First-principles data

L12 Ni3Co (Pm-3m, No. 221) by HSE06 -> volume 11.1 Å³ per atom
LiYCl4 (C2/m, No. 12) by PET-MAD-S 1.6+D3(BJ) (machine-learned potential) -> shear modulus (Hill average) 10.15 GPa, Young's modulus (Hill average) 25.61 GPa, Poisson's ratio (Hill average) 0.262
Sn5Si2C (Cmm2) by PBEsol -> density of states within about 0.2 eV of the Fermi level 0.370 states/eV per atom
BeS (beryllium sulphide) (P4_2/mnm, No. 136), under biaxial strain of +3% in the (001) plane by LMBJ -> calculated smallest direct gap 5.232 eV